Computed values

dissociative attachment of a free electron to NH2I (gas phase, products NH2⁻ and I) by CCSD(T)//ωB97X-D3(BJ) (remark: not checked against measurements) -> thermochemical threshold at 0 K 1.07 eV